Calculated properties

orthorhombic HfSiO₄ [Pnc2], at the lattice parameters of SiGeO₄; GGA-PBEsol (remark: doubtful: two programs disagree under PBEsol); lowest optical phonon at the zone centre (negative if imaginary): -74.99 cm⁻¹
NbRhPb [F-43m]; GGA-PBEsol; lowest optical phonon at the zone centre (negative if imaginary): 162.5 cm⁻¹
SnGe2S6 [C2/c], on the lattice of SnGe2Se6; GGA-PBEsol; lowest optical phonon at the zone centre (negative if imaginary): 16.40 cm⁻¹; mean electronic relative permittivity: 5.781; long-wavelength refractive index (mean over directions): 2.404
Ca4Ta2O9 [P63/m]; r²SCAN; lowest optical phonon at the zone centre (negative if imaginary): -77.61 cm⁻¹
Fr2CuCl5 [P4/mmm]; HSE; lowest optical phonon at the zone centre (negative if imaginary): 34.86 cm⁻¹
orthorhombic Ga₂AlSb₃ [Cmc2₁]; r²SCAN; lowest optical phonon at the zone centre (negative if imaginary): 45.27 cm⁻¹; mean lattice thermal conductivity at 300 K: 36.63 W/(m K); mean lattice thermal conductivity at 300 K with a single isotope of each element: 37.33 W/(m K)
monoclinic AgZnInS₃ [Cm]; PET-OMat-S (machine-learned potential); lowest optical phonon at the zone centre (negative if imaginary): 36.92 cm⁻¹
SbSeCl [C2/m], +1% biaxial strain in the (100) plane; PET-MAD-S 1.6+D3(BJ) (machine-learned potential); lowest optical phonon at the zone centre (negative if imaginary): 33.91 cm⁻¹
Mg2Zn2SSe3 [P3m1]; r²SCAN; lowest optical phonon at the zone centre (negative if imaginary): 40.57 cm⁻¹; mean electronic relative permittivity: 5.063; long-wavelength refractive index (mean over directions): 2.250; birefringence (extraordinary less ordinary index): -0.009
cubic Ba₂InPO₆ [Fm-3m]; DFT-LDA; lowest optical phonon at the zone centre (negative if imaginary): 147.2 cm⁻¹
tetragonal ZnCu₄S₄Te [I-4]; r²SCAN; lowest optical phonon at the zone centre (negative if imaginary): 70.02 cm⁻¹
rhombohedral BaB₂PbO₆ [R-3], (10-10) in-plane biaxial strain of +2%; GGA-PBEsol; lowest optical phonon at the zone centre (negative if imaginary): 71.48 cm⁻¹; mean electronic relative permittivity: 3.992; long-wavelength refractive index (mean over directions): 1.998
orthorhombic Nb₁₁Os [Immm]; SevenNet-0 (machine-learned potential); lowest optical phonon at the zone centre (negative if imaginary): 55.39 cm⁻¹
tetragonal MgMnNi₄Au₂N₂ [I4/mmm], (100) in-plane biaxial strain of -3%; GGA-PBEsol (remark: not the ground state); lowest optical phonon at the zone centre (negative if imaginary): 55.54 cm⁻¹
Li2ScTlS2Se2 [P1], -2.25% uniaxial strain along [010], other dimensions held; PET-MAD-S 1.6 (machine-learned potential); lowest optical phonon at the zone centre (negative if imaginary): 63.73 cm⁻¹
orthorhombic Co₂RhAl₃ [Cmmm], at the lattice parameters of Ru₂RhAl₃; r²SCAN; lowest optical phonon at the zone centre (negative if imaginary): 135.3 cm⁻¹
tetragonal W₄GaGe [P4/mmm]; GGA-PBEsol; lowest optical phonon at the zone centre (negative if imaginary): -44.26 cm⁻¹
monoclinic InSe [C2/m], uniaxially strained by -1.5% along [001]; r2SCAN+D3(BJ) (remark: doubtful: it relaxed to a cell whose proportions differ from the given one's by over 8%); lowest optical phonon at the zone centre (negative if imaginary): 60.87 cm⁻¹
trigonal ordered In₀.₂₅Al₀.₇₅Sb₀.₂₅As₀.₇₅ [P3m1], (10-10) in-plane biaxial strain of -1.5%; r²SCAN; lowest optical phonon at the zone centre (negative if imaginary): 37.83 cm⁻¹
AgHg2BSe4 [I-4], +1.6% biaxial strain in the (001) plane; MACE-MPA-0 (machine-learned potential); lowest optical phonon at the zone centre (negative if imaginary): 23.42 cm⁻¹
cubic Mg₆PbO₈ [Fm-3m]; r²SCAN; lowest optical phonon at the zone centre (negative if imaginary): 148.7 cm⁻¹; mean electronic relative permittivity: 3.335; long-wavelength refractive index (mean over directions): 1.826; birefringence (extraordinary less ordinary index): 0.000
Cs2AuH5 [I4mm]; PET-OMat-S (machine-learned potential); lowest optical phonon at the zone centre (negative if imaginary): 46.62 cm⁻¹
orthorhombic Ga₂BiSbO₈ [Cmmm]; BEEF-vdW; lowest optical phonon at the zone centre (negative if imaginary): 93.62 cm⁻¹
rhombohedral ordered Mg₀.₅Cd₀.₅S [R-3m]; SevenNet-0 (machine-learned potential); lowest optical phonon at the zone centre (negative if imaginary): 56.70 cm⁻¹